Computed values

r2SCAN on HSE06 geometries run on m-hafnium oxide, lead atom occupying a hafnium lattice site, charge -1, spin 1/2, about C1 symmetry, nucleus: O with 2 Hf at 2.02 to 2.04 Å and 1 Pb at 2.29 Å, 2.29 Å from the atom with the most spin (remark: this charge is never the stable one) finished: ¹⁷O quadrupole coupling constant = 1.05 MHz, Voronoi spin population of the atom = 0.063 electrons
r2SCAN on HSE06 geometries run on monoclinic zirconia, platinum atom occupying a zirconium lattice site, charge -1, spin 1/2, about C1 symmetry, nucleus: O with 1 Pt at 2.12 Å and 3 Zr at 2.16 to 2.31 Å, 2.12 Å from the atom with the most spin (remark: this charge is never the stable one) finished: ¹⁷O quadrupole coupling constant = -4.09 MHz, Voronoi spin population of the atom = 0.011 electrons
DD-PBE0 on HSE06 geometries run on α-alumina, gold atom occupying an aluminum lattice site, charge -1, spin 1/2, about C1 symmetry, nucleus: O with 3 Al at 1.81 to 1.93 Å and 1 Au at 2.05 Å, 2.05 Å from the atom with the most spin (remark: the sign means little, as η is near 1) finished: ¹⁷O quadrupole coupling constant = -2.60 MHz